DFT results

compound & space group & functional & result \\
\hline
orthorhombic Hf2CN & No. 58 & r²SCAN & density of states within about 0.2 eV of the Fermi level 0.273 states/eV per atom \\
Ga2Al4N3As3 & P3m1 & HSE & density of states within about 0.4 eV of the Fermi level 0.046 states/eV per atom \\